DFT results

We ran HSEsol on MnS2 in #58 and found that its maximum atom-resolved spin moment is 1.384 μB. In experiments on MnS2 (pyrite, Pa-3), the ordered moment is 5 μB (for Mn).

We ran PBEsol on WNiPb2O6 in #225 (under uniaxial strain of +2% in the [001] direction) and found that its maximum atom-resolved spin moment is 1.588 μB, its strain energy is 2.115 meV per atom and its uniaxial normal stress (compression negative) is 2.874 GPa.

We ran LDA on CaLa2FeO6 in R-3 and found that its maximum atom-resolved spin moment is 1.597 μB.

We ran PBE on NbW2VS8 in #156 and found that its maximum atom-resolved spin moment is 0.612 μB.

When Ni5MnNbTa in #11 is calculated with PBE, the maximum atom-resolved spin moment is 2.500 μB.

We ran r2SCAN on Mn2IrLi3O6 in #12 and found that its maximum atom-resolved spin moment is 3.900 μB.

We ran r²SCAN+rVV10 on VSnS4 in P3m1 (+1% biaxial strain in the (0001) plane) and found that its maximum atom-resolved spin moment is 1.317 μB.

When FeNaO2 in #166 (under uniaxial strain of +1.6% in the [0001] direction) is calculated with HSE03 (remark: doubtful: the run may have ended in a false, metastable or unconverged electronic or spin state), the maximum atom-resolved spin moment is 0.912 μB. In experiments on unstrained FeNaO2 (β, Pna21), the ordered moment is 4.2 μB (for Fe, 290 K).

We ran LAK on ordered Cr2S1.5Se1.5 in #146 (under uniaxial strain of -0.8% in the [0001] direction) and found that its maximum atom-resolved spin moment is 2.980 μB.

When CuH4VO4 in #2 is calculated with rVV10 (remark: doubtful), the maximum atom-resolved spin moment is 1.496 μB.

We ran PBE+U on Mn3K2Si5O14 in #2 and found that its maximum atom-resolved spin moment is 4.580 μB.

We ran r²SCAN+rVV10 on rhodochrosite (MnCO3) and found that its maximum atom-resolved spin moment is 4.561 μB. When MnCO3 (R-3c) is measured, the ordered moment is 5 μB (calcite, for Mn).

We ran LDA on MnBN2 in #164 (under 8 GPa pressure) (remark: doubtful) and found that its maximum atom-resolved spin moment is 0.013 μB and its spin polarization around the Fermi energy is -35.57 %.

When Sr2NiTeO6 in I4/m (+1% uniaxial strain along [001]) is calculated with PBE+U (remark: not the ground state), the maximum atom-resolved spin moment is 1.827 μB.

We ran PBEsol on CrAgO2 in #12 (biaxially strained by -1.5% in the (010) plane) and found that its maximum atom-resolved spin moment is 2.636 μB, its strain energy is 6.136 meV per atom and its mean in-plane normal stress in the tension-positive convention is -5.531 GPa.

We ran PBE+U on CrCoCu2O4 in #12 and found that its maximum atom-resolved spin moment is 2.970 μB.

When SbFeO3 in #161 (AFM, alternating (0001) planes) is calculated with r2SCAN, the maximum atom-resolved spin moment is 3.910 μB.

We ran HSE06 on VNCl in Cmmm (at 2 GPa) and found that its maximum atom-resolved spin moment is 1.176 μB.

When Mn3LuY2O9 in #185 is calculated with r2SCAN, the maximum atom-resolved spin moment is 3.690 μB.

When Y2Mn2O7 in Fd-3m is calculated with HSE03, the maximum atom-resolved spin moment is 2.682 μB.

We ran PBEsol on Fe6LiGe4 in #166 and found that its maximum atom-resolved spin moment is 1.601 μB.

When NdOBr in #129 is calculated with PBEsol (remark: not the ground state), the maximum atom-resolved spin moment is 2.862 μB.

When CoCO3 in R-3c (spins alternating (10-10) planes) is calculated with PBE, the maximum atom-resolved spin moment is 2.591 μB and the energy difference ΔE relative to the calculation started from ferromagnetic (FM) order is -13.49 meV per Co atom.

We ran r2SCAN on Ni9Cu3O16 in P-4m2 and found that its maximum atom-resolved spin moment is 1.750 μB.